[rev-vdW-DF2] D022 TiAl3, W_Ti center, site fraction 1/9 (remark: doubtful: it includes the strain energy of another functional's geometry): energy of substitution = 0.77 eV
[r2SCAN] MgCdZn2S4 [I-42m], Al substituting for Zn, 1 in 8: energy of substitution = 1.01 eV
[r2SCAN+rVV10] Sb4Te3 [C2/m], Mn substituting for Sb (site 4 of 4), 1 in 24 (remark: doubtful: it includes the strain energy of another functional's geometry): energy of substitution = -0.81 eV
[PBEsol] Y5Si3 [P63/mcm], Pd substituting for Y (15-fold site), 1 in 20: energy of substitution = 1.31 eV
[rVV10] Mo3VSe3Te5 [P3m1, No. 156], Cr_Mo center (site 2 of 3), site fraction 1/9: energy of substitution = 0.71 eV
[r2SCAN] RuO2 [C2/m, No. 12], Cl_O center (site 1 of 3), site fraction 1/24: energy of substitution = 2.05 eV
[HSE06] A15 Nb3Al, Pd_Al center, site fraction 1/16 (remark: doubtful: the cell isn't fully relaxed): energy of substitution = -0.34 eV
[optB88-vdW] PtTe [R-3m], Cr substituting for Pt, 1 in 14 (remark: doubtful: it includes the strain energy of another functional's geometry): energy of substitution = 0.59 eV
[r2SCAN+D3(BJ)] Ga5PSb4 [I-4, No. 82], Ge_Ga center (next to 4 Sb), site fraction 1/20 (remark: doubtful): energy of substitution = 1.20 eV
[WC] MoP [P3m1, No. 156], Bi_Mo center, site fraction 1/18 (remark: doubtful: it includes the strain energy of another functional's geometry): energy of substitution = 5.82 eV
[SevenNet-0 (machine-learned potential)] CsUCuS3 [Cmcm, No. 63], As_S center (6-fold site), site fraction 1/18: energy of substitution = 1.78 eV
[HSE06] LaYAgAl [P4mm, No. 99], Pb_Al center, site fraction 1/8 (remark: doubtful: it includes the strain energy of another functional's geometry): energy of substitution = -0.34 eV
[r2SCAN+rVV10] SnGe2As4 [P-42m, No. 111], Pb_Sn center, site fraction 1/4: energy of substitution = 0.57 eV
[rev-vdW-DF2] Ta3In [Pm-3n, No. 223], Mg_In center, site fraction 1/8 (remark: doubtful: it includes the strain energy of another functional's geometry): energy of substitution = 0.86 eV
[r2SCAN] NbS [P3m1, No. 156], Cr_Nb center, site fraction 1/18: energy of substitution = 0.68 eV
[r2SCAN] MnGaGe [P4/nmm], In substituting for Ga, 1 in 8: energy of substitution = 0.37 eV
[r2SCAN] A15 Cr3Ge, Ag_Cr center, site fraction 1/24 (remark: doubtful: it includes the strain energy of another functional's geometry): energy of substitution = 2.93 eV
[PET-OMAD-S (machine-learned potential)] Ta2Nb2Mn [I4/mmm], Ti substituting for Ta, 1 in 10: energy of substitution = -0.03 eV
[r2SCAN] HfTi5N4O6 [Cm, No. 8], P_N center (site 1 of 4), site fraction 1/12: energy of substitution = 2.99 eV
[PET-OMat-S (machine-learned potential)] RbKNaSb [F-43m, No. 216], Sn_Sb center, site fraction 1/8: energy of substitution = 1.45 eV
[r2SCAN+SOC] gamma-Nb4N3 [I4/mmm, No. 139], Pb_Nb center (5-fold site), site fraction 1/20: energy of substitution = 5.63 eV
[HSE06] Au3NbTe4 [P-43m, No. 215], As_Te center, site fraction 1/16 (remark: doubtful: it includes the strain energy of another functional's geometry): energy of substitution = 1.02 eV
[PET-OMAD-S (machine-learned potential)] L12 TaRh3, W_Rh center, site fraction 1/24: energy of substitution = 1.38 eV
[PET-OMat-S (machine-learned potential)] Fe5GaP [P4/mmm, No. 123], Co_Fe center (12-fold site), site fraction 1/20: energy of substitution = 0.11 eV
[SG4] α-Ti3C2Si, Nb_Si center, site fraction 1/8 (remark: doubtful: it includes the strain energy of another functional's geometry): energy of substitution = 2.43 eV
[SevenNet-l3i5 (machine-learned potential)] Ba2Pd4ZnAs3 [P-4m2, No. 115], Cu_Pd center (site 2 of 3), site fraction 1/16: energy of substitution = 0.68 eV
[BEEF-vdW] cubic SrTiO3 [Pm-3m], Br substituting for O, 1 in 24 (remark: doubtful: it includes the strain energy of another functional's geometry): energy of substitution = 5.62 eV
[PBEsol] Sr2Pt5Ag5 [Pmmm, No. 47], Ni_Pt center (next to 5 Ag and 3 Pt), site fraction 1/10: energy of substitution = 0.74 eV
[LDA] Na2GaI3 [Immm, No. 71], S_I center (site 2 of 2), site fraction 1/27 (remark: doubtful: it includes the strain energy of another functional's geometry): energy of substitution = 1.40 eV
[PBEsol] TiNiCuZn [F-43m], Fe substituting for Cu, 1 in 8: energy of substitution = -0.37 eV
[HSE06+D3(BJ)] Bi3Sb3S2Te7 [P1, No. 1], As_Te center (site 1 of 7), site fraction 1/14 (remark: doubtful: it includes the strain energy of another functional's geometry): energy of substitution = 1.15 eV
[TM] orthorhombic PdSi, Mg_Pd center, site fraction 1/16 (remark: doubtful: it includes the strain energy of another functional's geometry): energy of substitution = 1.75 eV